Computed values

Crystal	Space group	System	Functional	Remark	Result
Cu2STe	I-42d	(110) surface, 3.9 Å film	BEEF-vdW	-	DOS near EF (about ±0.2 eV) 1.143 states/eV per atom
(100)-oriented tetragonal Al2AuZr2 surface	P4/mbm	19.7 Å thick	rVV10	-	DOS near EF (about ±0.2 eV) 0.525 states/eV per atom
CsHgBrI2	P21/m	(010) surface, 6.7 Å film	DFT-PBEsol	-	E_vac − E_CBM 3.6 eV
orthorhombic Ga2TeSe	Pnma	ultrathin sheet, 1L	LDA (VWN)	-	hole eff. mass (directional harmonic avg.) 2.642 m_0
(100)-oriented tetragonal TcKRb2O4 surface	I-4	15.8 Å thick	WC	-	E_vac − E_CBM 2.3 eV
Y2BiO2	I4/mmm	Cl substituting for O, 1 in 10	DFT-PBEsol	-	DOS near EF (about ±0.4 eV) 0.120 states/eV per atom
monoclinic BiCsO2	C2/c	substitutional Pb on the Bi site, on 1 of 8 sublattice sites	WC	-	net spin magnetic moment per cell 1 μ_B; maximum local spin moment 0.255 μ_B
trigonal La2S2Po	P-3m1	substitutional Bi on the Po site, 16.7% Bi-doped	SOGGA	doubtful: the moment doesn't fit the electron count, so bands are partly filled on this k-mesh	calculated widest band gap in the vicinity of the Fermi level 1.148 eV; calculated occupied-unoccupied gap 0.000 eV
trigonal AgRuF6	P-31c	-	HISS	-	calculated widest band gap in the vicinity of the Fermi level 2.486 eV; calculated occupied-unoccupied gap 2.486 eV; maximum local spin moment 1.997 μ_B
monoclinic Bi3SbSe3	P21/m	substitutional As on the Bi site (next to 1 Sb and 5 Se), on 1 of 12 sublattice sites	vdW-DF2	doubtful: it includes the strain energy of another functional's geometry	substitution energy E_sub 0.4 eV
Ti6WO12	R-3	(10-11) surface, 11.3 Å film	DFT-HSE06	-	net spin moment 0.1 μB per atom
(010)-oriented monoclinic CoSc2SiGe surface	C2/m	7.8 Å thick	GAM	-	DOS near EF (about ±0.2 eV) 1.006 states/eV per atom
Al2Ge2O7	P21/c	(010) surface, 14.4 Å film	DFT-HSE06	-	calculated band gap 5.0 eV
tetragonal Al5CoMn4	P4/mmm	-	DFT-PBEsol	-	K0 152 GPa
tetragonal Al2GaIn2Sb5	I-4m2	-	PBEsol+D3	-	hole eff. mass (directional harmonic avg.) 0.062 m_0
tetragonal Al4Cu	I4/mmm	neutral O interstitial, supercell size: 25 atoms	r2SCAN+rVV10	doubtful: the k-mesh, or the interpolation on it, may be too coarse	DOS near EF (about ±0.4 eV) 0.296 states/eV per atom
WRu2Zn	P4/mmm	(110) surface, 8.6 Å film	HISS	-	calculated band gap 0.0 eV
monoclinic VZrSe4	P2/m	substitutional As on the Se site (next to 1 V and 2 Zr), 12.5% As-doped	r2SCAN+D3(BJ)	-	DOS near EF (about ±0.4 eV) 0.405 states/eV per atom; spin polarisation near the Fermi level 50.87 %; net spin magnetic moment per cell 1.446 μ_B; maximum local spin moment 1.469 μ_B
monoclinic Sn3V2S10	C2/m	-	r2SCAN+D3(BJ)	-	average volume per atom 21 Å³/atom
monoclinic CaSr3O12	C2	-	DFT-HSE06	-	mass density 3.685 g/cm^3; mean nearest-neighbor separation 1.695 angstrom; lattice parameter a 13.58 angstrom; b-axis length 5.920 angstrom; c-axis lattice parameter 6.235 angstrom; β (conventional cell) 117.1 deg
Ni2AgSn4	R-3m	-	r2SCAN+rVV10	-	ΔEf -0.1 eV/atom
(010)-oriented orthorhombic NaKC2 surface	Pnma	8.2 Å thick	r2SCAN+D3(BJ)-ATM	-	γ_surf 0.6 J/m^2
tetragonal In5AuSc	P4/mmm	neutral In vacancy (12-fold site), supercell size: 28 atoms	DFT-PBEsol	-	DOS near EF (about ±0.4 eV) 0.429 states/eV per atom
hexagonal Ir3ZrB4	P63/m	-	AM05	-	DOS near EF (about ±0.4 eV) 0.268 states/eV per atom